DFT results

BaCoNiAs2 (I-4m2), (100) surface, 4.0 Å film / PET-OMat-S (machine-learned potential) / surface energy per unit area: 0.66 J m⁻²